r²SCAN-D4/SMD//B3LYP-D4 gives HF$_2$⁻-induced splitting of GeH(SiH$_3$)$_2$-SiH$_3$ (SiGe model cluster) at its Ge–Si bond under aqueous conditions (3 further explicit waters, etchant at 1 mol/L, direct path with no adduct) (remark: this method missed its lab check) a relative Gibbs energy of the pre-reactive complex (25 °C, separated reactants as zero) of 29.4 kJ mol⁻¹, a Gibbs energy of the transition state relative to the separated reactants (Si-F forms, Ge-F forms, Ge-Si breaks and H transfer, 25 °C) of 165.4 kJ/mol and a relative Gibbs energy of the post-reaction complex (25 °C, separated reactants as zero) of 38.0 kJ mol⁻¹.
transition-state theory on ωB97M-V//r²SCAN+rVV10 gives hydridodimethylaluminium adsorbed on methylated amorphous SiO2 (a model of SiOCH), with 2.8 Si-CH3 and 1.4 OH per nm² (1.45 nm² cell, gas at 10 Pa) (remark: not checked against measurements; one patch of a glass that a learned potential made; the slab may have a lower form) a log10 of the fractional coverage of physisorbed or chemisorbed intact molecules in equilibrium with the gas at 250 °C, not counting reactions of -3.6.
PBEsol on HSE06 geometries predicts that a divacancy (V2) (VGe–VGe) in diamond-cubic Ge (No. 227) (at the measured lattice, charge -1, spin 1/2, about Cs symmetry, nucleus: Ge with 3 Ge at 2.47 to 2.49 Å, 4.39 Å from the atom with the most spin) (remark: this charge is never the stable one; another electronic state than HSE06's; may be spin-contaminated; the isotropic part lacks core polarization) has an a$_{iso}$(⁷³Ge) of 2.94 MHz and a b(⁷³Ge) (hyperfine tensor with A∥ = a + 2b) of 0.16 MHz.
rev-vdW-DF2 predicts that solid Ti(C6H8N)(NMe2)2Cl (C6H8N has SMILES Cc1ccc(C)[n-]1) (molecular crystal, space group P21/c, 4 formula units per primitive cell) has a density of 1.362 g cm⁻³ and a unique-axis lattice constant of 11.990 angstrom.
PW6B95-D3(BJ)//ωB97X-D3(BJ) predicts that the reactant complex of the gas-phase protolysis MoOCl4 + (CH3)3CNH2 → MoO((CH3)3CNH)Cl3 + HCl (singlet) (remark: not checked against measurements) has a relative enthalpy ΔH at 298 K (isolated reactants taken as zero) of -90.7 kJ mol⁻¹.
LAK on r²SCAN geometries gives an In atom (neighbours O at 2.01, 2.07, 2.08 and 2.13 Å; nearest metal In at 3.19 Å; 2.87 Å from the defect) at an O vacancy (charge +1; the missing O was bonded to 3 In and 1 Zn; nearest metals In at 1.7 Å, Zn at 2.4 Å, In at 2.7 Å, In at 2.9 Å and In at 2.9 Å) in indium zinc oxide (amorphous, 5 In per 1 Zn) (remark: not checked against measurements; a learned potential made the glass; it may ionize in a larger cell; the isotropic part lacks core polarization; this form is never the stable one in HSE06) a ¹¹⁵In hyperfine tensor average (A$_{xx}$ + A$_{yy}$ + A$_{zz}$)/3 of 149 MHz, a smallest-magnitude principal value of the ¹¹⁵In hyperfine tensor of 148 MHz, an intermediate-magnitude principal value of the ¹¹⁵In hyperfine tensor of 149 MHz and a ¹¹⁵In hyperfine coupling tensor principal component (largest in magnitude) of 151 MHz.
PBE0-D3(BJ)//ωB97X-D3(BJ) gives the vapor-phase elimination of atomic I from CoI$_3$ to give CoI$_2$ (remark: not checked against measurements) a bond strength (BDE, 0 K) of 1.01 eV.
ωB97M-V//ωB97X-D3(BJ) gives gas-phase cleavage of SnCl$_4$(NH$_3$)⁺ into SnCl$_4$ and NH$_3$ with charge retention on NH$_3$ (remark: not checked against measurements) a D(0 K) of 0.71 eV.
DFT-HSE06 predicts that an O vacancy holding two H (charge +1; as two H on metals; the missing O was bonded to 1 Ga and 3 Zn; nearest metals Zn at 1.8 Å, Zn at 1.9 Å, Zn at 2.6 Å, Ga at 3.1 Å and In at 3.4 Å) in a-InGaZnO$_4$ (remark: not checked against measurements; a learned potential made the glass; the structure isn't a minimum in HSE06) has an E(q) − [E(q+1) + E(q−1)]/2 (positive means charge state q is never stable) of 2.22 eV.
RPBE on r²SCAN geometries gives interstitially incorporated Ru in amorphous WSi$_2$ (relaxed from the largest voids, mean over sites) (remark: the same calculation in r2SCAN missed its lab check; a learned potential made the glass; single hops understate the barrier to diffusion) a lowest barrier for a single hop of 1.12 eV and an E$_{sol}$ at the TS of the minimum-barrier hop (vs. bulk Ru) of -0.14 eV.
DFT (LDA) predicts that Pca2₁ Hf$_{0.5}$Zr$_{0.5}$O$_2$ with 6.25% La on cation sites, compensated by vacancies on 1.56% of O sites (clamped to the polar phase's (001) plane at -1% biaxial strain, in its own lowest orientation, one quasi-random Hf15Zr15La2O63 cell) (remark: not checked against measurements) has a computed band gap (counting any defect levels) of 3.48 eV.
transition-state theory on optB88-vdW//r²SCAN+rVV10 gives the reaction Ru(tmm)(CO)3 → Ru(tmm)(CO)2* + CO* (Ru(tmm)(CO)3 = tricarbonyl(trimethylenemethane)ruthenium) at a full inhibitor layer of benzaldehyde (bound by benzaldehyde → C7H5O* + ½ H2; 2.5 per nm²) on clean (0001) facet of Ru (1.57 nm² cell, gas at 10 Pa) (remark: not checked against measurements; a spectator ligand has slipped on or left its metal; from a constrained structure, not a true saddle; other bonds change too; the inhibitors move aside, over an unknown barrier; the product can fall back, so it assumes a further step that takes 1 s; the top may be a constrained point on the way into the layer; with estimated vibrations) a log10(r$_{net}$ / s⁻¹) per site at 150 °C, competing reactions neglected of -23.5, a log10(r$_{net}$ / s⁻¹) per site at 250 °C, competing reactions neglected of -19.2 and a log10(r$_{net}$ / s⁻¹) per site at 350 °C, competing reactions neglected of -17.6.
DFT-HSE06 predicts that As on Cd's site in wurtzite CdS (P63mc) has a d$_{min}$(As–S), q = +3 of 2.20 angstrom, a displacement of As from the lattice site in charge state +3 of 0.01 angstrom, a d$_{min}$(As–S), q = +2 of 2.34 angstrom, a displacement of As from the lattice site in charge state +2 of 0.01 angstrom, a d$_{min}$(As–S), q = +1 of 2.44 angstrom and a displacement of As from the lattice site in charge state +1 of 0.02 angstrom.
harmonic transition-state theory on RPBE//rev-vdW-DF2 predicts that the elementary step CH$_3$Cl* + * → CH$_3$* + Cl* on Mo(111) has a log10 of the forward rate constant in s⁻¹ at 200 °C of 6.4, a log10 of the forward rate constant in s⁻¹ at 300 °C of 7.4, a log10 of the forward rate constant in s⁻¹ at 400 °C of 8.1, a 300 °C reverse rate constant per site at unit coverages, log10(k/s⁻¹) of -10.3 and a log10 of the reaction probability per incident gas molecule at 300 °C of -6.7.
optB88-vdW//rev-vdW-DF2 predicts that adsorbed NH$_2$CH$_2$CH$_2$NH$_2$ on Al/Ni-terminated NiAl(110) (remark: the same calculation in rev-vdW-DF2 missed its lab check) has a surface binding energy of the adsorbate, E$_b$ (negative if bound) of -1.57 eV and a formation energy (gas-phase references: NH$_3$, CH$_4$, H$_2$) of 0.83 eV.
ωB97M-V//r²SCAN+rVV10 with a CCSD(T) cluster correction predicts that the reaction Si2H6 → SiH2(SiH3)* + H* (opening one of the surface's Si-Si bonds) on Si(110), with one H on each top Si atom (1.25 nm² cell) (remark: r2SCAN+rVV10 missed its lab check on barriers) has an E$_{TS}$ − E(separated reactants) of 2.65 eV.
rev-vdW-DF2 gives the reaction N(CH3)2* → CH3NCH2* + H* on Si-terminated tetragonal MoSi2(112) precovered with 1.6 N(CH3)2 per nm² (1.24 nm² cell) (remark: this method missed its lab check on clean surfaces' barriers) an energy barrier for the surface reaction from the adsorbed initial state of 1.16 eV, a reverse activation barrier from the separately adsorbed products of 0.83 eV and a change in transition-state energy from the clean surface, with both energies relative to the gas of 0.15 eV.
HSE06 on r²SCAN+rVV10 geometries predicts that monoclinic (P21/c) HfO2 with Zr on 75% of the cation sites, with the dopants filling adjacent cation planes in turn, normal to the polar phase's c axis (stress-free, Zr24Hf8O64 cell) (remark: not checked against measurements) has an energy of the highest filled state with respect to the polar Pca2_1 phase's, with the anions as the alignment reference of 0.01 eV and a CBO with respect to the polar Pca21 phase, aligned at the anions of -0.27 eV.
ωB97X-D3(BJ) gives the gas-phase reaction Al(CH3CH(CH3)O)(CH3)2 + SiH(NH2)3 → AlH(CH3)2 + Si(NH2)3(OCH(CH3)2) (second reactant: a molecular model of a hydride on nitride; surface modeled: silicon nitride) a distance between the Al and O atoms of the reacting bond in the first reactant of 1.70 angstrom, a Mayer bond index for the Al-O bond that reacts in the first reactant of 1.14, a Hirshfeld stockholder charge of the first reactant's aluminum atom of 0.61 e, a r(Si-H) for the reacting bond of reactant 2 of 1.49 angstrom, a Mayer bond order in reactant 2 of the Si–H bond involved in the reaction of 0.95 and a charge on the silicon centre in the second reactant by Hirshfeld partitioning of 0.42 e.
transition-state theory on optB88-vdW//r²SCAN+rVV10 predicts that the reaction RuO4 → RuO4* (between the inhibitors) at a full inhibitor layer of butylphosphonic acid (bound by BuPO3H2 → PC4H10O3* + ½ H2; 5.4 per nm²), less one molecule per cell, on clean (111) facet of Cu (1.48 nm² cell, gas at 10 Pa) (remark: not checked against measurements; from a constrained structure, not a true saddle; the adsorbed precursor is ionized, so this holds only at about one per cell; the inhibitors move aside, over an unknown barrier; the reference layer relaxed to a lower form; the top may be a constrained point on the way into the layer; with estimated vibrations) has a log10 of the forward rate constant from the adsorbed state (s⁻¹) at 250 °C of 4.3.
r²SCAN-D4//ωB97X-D3(BJ) gives the polar dissociation CF$_3$SF$_5$ + e⁻ → F⁻ + SF$_4$CF$_3$⁺ (weakly associated fragments) + e⁻ in the gas phase (parent molecule: trifluoromethylsulfur pentafluoride) (remark: not checked against measurements) an E$_{th}$ (thermochemical, 0 K) of 7.99 eV.
rev-vdW-DF2 predicts that the dissociation of SiHOC(CH$_3$)(CHC(CH$_3$)(O))* into acac* and SiH* on Si-terminated NiSi$_2$(111) (acac: acetylacetonate) (remark: this method missed its lab check) has an energy barrier for the surface reaction from the adsorbed initial state of 1.36 eV.
DD-RSH-CAM gives a P atom occupying a F lattice site (PF) in tetragonal MgF$_2$ a d$_{min}$(P–Mg), q = -2 of 2.31 angstrom and a displacement of P from the lattice site in charge state -2 of 1.02 angstrom.
optB88-vdW//r²SCAN+rVV10 gives (cyclopentadienyl)tris(dimethylamido)hafnium adsorbed on a full inhibitor layer of butylamine (bound by BuNH2 → C4H10N* + ½ H2; 6.1 per nm²), less one molecule per cell, on bare W(110) (1.48 nm² cell) (remark: not checked against measurements) a non-dissociative adsorption energy (negative if bound) of -0.95 eV.
transition-state theory on r²SCAN+rVV10 gives the reaction N-H* + HfCl4 → N-HfCl3* + HCl at a full inhibitor layer of 1,2,4-triazole (bound by triazole + NH2* → C2H2N3* + NH3; 3.4 per nm²) on amorphous Si3N4 with 4.3 NH2 and 4.3 NH per nm² (1.16 nm² cell, gas at 10 Pa) (remark: not checked against measurements; its edge-sharing tetrahedra may be unusually reactive; one patch of a glass that a learned potential made; the slab has a lower form; with estimated vibrations) a log10 of the desorption rate constant of the gaseous product in s⁻¹ at 250 °C of 12.8 and a log10 of the fraction of impinging molecules that react at 250 °C of -9.0.
rev-vdW-DF2 gives SiCl3I adsorbed on Si/Ti-terminated C54-TiSi2(131) (axes a < b < c) (remark: this method missed its lab check on binding energies; an adsorbate has partly split; some starts fell apart, so it may be short-lived) an adsorption free energy in the harmonic approximation at 200 °C and 10 Pa of -1.06 eV, an adsorption free energy in the harmonic approximation at 300 °C and 10 Pa of -0.81 eV and an adsorption free energy in the harmonic approximation at 400 °C and 10 Pa of -0.57 eV.
r²SCAN on r²SCAN+rVV10 geometries predicts that a slab model of the antipolar orthorhombic Pbca Hf$_{0.5}$Zr$_{0.5}$O$_2$ (100) surface (free-standing, 6 cation layers) (indexed on a 10.0 × 5.2 × 5.1 Å cell, Hf and Zr in alternate planes, 1×2 cell, bare) (remark: not checked against measurements) has a surface energy (mean of both faces) of 1.99 J m-2, an energy measured from that of the bulk P21/c monoclinic structure of 588.7 meV per cation, an E$_{rel}$ of the parent crystal (reference: bulk monoclinic P21/c) of 40.9 meV per cation and a magnitude of the vacuum potential step across the slab of 0.00 eV.
B3LYP-D4/C-PCM with 12 explicit outer waters gives aqueous [SbF4(H2O)]⁻ (square pyramidal, singlet) an average first-shell Sb–F distance of 2.095 angstrom, a mean Sb–O(water) bond distance of 2.489 angstrom, a number of H-bonds donated to outer-shell waters of 2 and a H-bond count with outer waters (solute as acceptor) of 8.
DFT-r2SCAN gives an unsupported Ø 0.76 nm nanowire with [001] axial orientation, made of Pt1 Si1 (No. 62) (18 atoms per repeat, as Pt9Si9) (remark: this method missed its lab check on elements' work functions; partly reconstructed from the ideal cut; counted from a Fermi level inside its gap) a work function Φ of 4.69 eV.
CCSD(T)//ωB97X-D3(BJ) gives the vapor-phase elimination of atomic Br from InFBr to give InF (remark: not checked against measurements) a bond strength (BDE, 0 K) of 1.16 eV.
rev-vdW-DF2 predicts that h-BN (monolayer, free-standing), defect: C_B (remark: the electrons may not be bound; such values missed their lab check) has an E(0/−) - E$_{VBM}$ of 4.68 eV and a defect level ε(0/-1) with respect to the vacuum level of -1.29 eV.
ωB97X-D3(BJ) gives gaseous ClOF (name: fluorooxochlorine) a Cl–O distance of 1.476 angstrom, a Cl–F distance of 1.661 angstrom and a F-Cl-O bond angle of 110 degrees.